First-principles data

the gas-phase dissociative electron attachment e⁻ + SiF3(OPh) → SiF2(OPh)⁻ + F by PBE0-D3(BJ)//ωB97X-D3(BJ) (remark: not checked against measurements) -> thermochemical threshold at 0 K 4.43 eV
gas-phase dissociative electron attachment e⁻ + TeMe2 → TeMe⁻ + CH3 by ωB97M-V//ωB97X-D3(BJ) (remark: not checked against measurements) -> thermochemical threshold at 0 K 0.57 eV
gas-phase dissociative ionization e⁻ + AsH2Et → AsHEt + H⁺ + 2 e⁻ by r2SCAN-D4//ωB97X-D3(BJ) (remark: not checked against measurements) -> thermochemical threshold at 0 K 16.64 eV
gas-phase dissociative ionization e⁻ + SiCl3(OSiMe3) → SiCl3 + OSiMe3⁺ (rearranged) + 2 e⁻ by PBE0-D3(BJ)//ωB97X-D3(BJ) (remark: not checked against measurements) -> thermochemical threshold at 0 K 11.66 eV
gas-phase electron-impact dissociative ionization RhF(NH2) + e⁻ → NH2⁺ + RhF + 2e⁻ by r2SCAN-D4//ωB97X-D3(BJ) (remark: not checked against measurements; a ground state's spin is unsure; an electronic state is unsure) -> thermochemical threshold at 0 K 14.04 eV
the gas-phase dissociative ionization e⁻ + CrOF4 → CrF4⁺ + O + 2 e⁻ by B2GP-PLYP-D3(BJ)//ωB97X-D3(BJ) (remark: not checked against measurements; the double hybrid and the other functionals disagree) -> thermochemical threshold at 0 K 14.83 eV
gas-phase dissociative ionization e⁻ + SnF4(NCMe) → SnF3(NCMe) + F⁺ + 2 e⁻, NCMe: acetonitrile by ωB97M-V//ωB97X-D3(BJ) (remark: not checked against measurements) -> thermochemical threshold at 0 K 22.18 eV
gas-phase EI fragmentation pathway MoO2Cl2 + e⁻ → MoOCl2 + O⁺ + 2e⁻ by ωB97M-V//ωB97X-D3(BJ) (remark: not checked against measurements) -> thermochemical threshold at 0 K 19.53 eV
gas-phase EI fragmentation pathway CaI2 + e⁻ → CaI + I⁺ + 2e⁻ by ωB97M-V//ωB97X-D3(BJ) (remark: not checked against measurements) -> thermochemical threshold at 0 K 14.01 eV
gas-phase dissociative ionization e⁻ + Si(OMe)3(OPh) → Si(OMe)2(OPh) + OCH3⁺ (rearranged) + 2 e⁻ by B2GP-PLYP-D3(BJ)//ωB97X-D3(BJ) (remark: not checked against measurements) -> thermochemical threshold at 0 K 12.49 eV
gas-phase ion-pair process e⁻ + Ir(NH2)3 → Ir(NH2)2⁺ + NH2⁻ + e⁻ by B2GP-PLYP-D3(BJ)//ωB97X-D3(BJ) (remark: not checked against measurements; a ground state's spin is unsure) -> thermochemical threshold at 0 K 10.83 eV
gas-phase dissociative electron attachment e⁻ + ZnH(OSiMe3) → Zn(OSiMe3)⁻ + H by ωB97M-V//ωB97X-D3(BJ) (remark: not checked against measurements) -> thermochemical threshold at 0 K 1.56 eV
e + W(CO)4(OH2) → H2O + W(CO)4+ + 2e (dissociative ionization, gas phase) by r2SCAN-D4//ωB97X-D3(BJ) (remark: not checked against measurements) -> thermochemical threshold at 0 K 9.54 eV
gas-phase dissociative electron attachment e⁻ + GeF4(PMe3) → GeF3(PMe3)⁻ (as loosely held pieces) + F by B2GP-PLYP-D3(BJ)//ωB97X-D3(BJ) (remark: not checked against measurements) -> thermochemical threshold at 0 K 2.03 eV
gas-phase ion-pair formation e⁻ + SnMe2(OMe) → SnMe(OMe)⁺ + CH3⁻ + e⁻ by ωB97M-V//ωB97X-D3(BJ) (remark: not checked against measurements) -> thermochemical threshold at 0 K 9.29 eV
gas-phase EI fragmentation pathway SO2Br + e⁻ → SO2 + Br⁺ + 2e⁻ by PBE0-D3(BJ)//ωB97X-D3(BJ) (remark: not checked against measurements) -> thermochemical threshold at 0 K 12.07 eV
electron-impact cracking of CH3CF3 gas to CH3CF2⁺ + F + 2e⁻, parent molecule: 1,1,1-trifluoroethane by r2SCAN-D4//ωB97X-D3(BJ) -> thermochemical threshold at 0 K 13.07 eV
gas-phase dissociative ionization e⁻ + In(OEt)3 → In(OEt)2 + OEt⁺ (rearranged) + 2 e⁻ by B2GP-PLYP-D3(BJ)//ωB97X-D3(BJ) (remark: not checked against measurements) -> thermochemical threshold at 0 K 9.25 eV
the gas-phase dissociative electron attachment e⁻ + SiH2(NiPr2) → SiH(NiPr2)⁻ + H by PBE0-D3(BJ)//ωB97X-D3(BJ) (remark: not checked against measurements) -> thermochemical threshold at 0 K 2.01 eV
the gas-phase dissociative electron attachment e⁻ + 4-NCC6H4NH2 → C7H4N (SMILES N#Cc1cc[c]cc1) + NH2⁻, parent molecule: 4-aminobenzonitrile by ωB97M-V//ωB97X-D3(BJ) (remark: not checked against measurements) -> thermochemical threshold at 0 K 3.92 eV
gas-phase ion-pair formation e⁻ + TeMe(NCO) → Te(NCO)⁻ + CH3⁺ + e⁻ by r2SCAN-D4//ωB97X-D3(BJ) (remark: not checked against measurements) -> thermochemical threshold at 0 K 9.87 eV
the gas-phase dissociative ionization e⁻ + BH(OEt) → BH + OEt⁺ (rearranged) + 2 e⁻ by ωB97M-V//ωB97X-D3(BJ) (remark: not checked against measurements) -> thermochemical threshold at 0 K 11.26 eV
electron-impact cracking of BOCl2 gas to BCl2⁺ + O + 2e⁻ by r2SCAN-D4//ωB97X-D3(BJ) (remark: not checked against measurements) -> thermochemical threshold at 0 K 13.35 eV
gas-phase dissociative ionization e⁻ + Hf(NMe2)(OMe) → Hf(NMe2)⁺ + OCH3 + 2 e⁻ by B2GP-PLYP-D3(BJ)//ωB97X-D3(BJ) (remark: not checked against measurements) -> thermochemical threshold at 0 K 11.06 eV